Simulation summary

RPBE on rescaled r2SCAN geometries run on HfC (Fm-3m), cleavage on the (111) plane, with a stepped cut in a cell of 6.56 × 6.56 Å at 60° (remark: not checked against measurements; may be of another magnetic state; may depend on the slab's thickness) finished: relaxed W_sep (two-surface total, lowest-energy r2SCAN geometry found) = 5.63 J m⁻²
r2SCAN+rVV10 on r2SCAN geometries run on molybdenum (Im3̄m, No. 229), cleavage along a (100) plane doped with Se at Mo sites, 2.52 Se atoms/nm² (1 per 4 primitive surface cells), charge-neutral supercell, cleaved between atomic layers 1.58 Å apart (remark: not checked against measurements; r2SCAN probably overstates the clean faces' magnetism) finished: relaxed work of separation W_sep (both surfaces combined) = 6.17 J m⁻²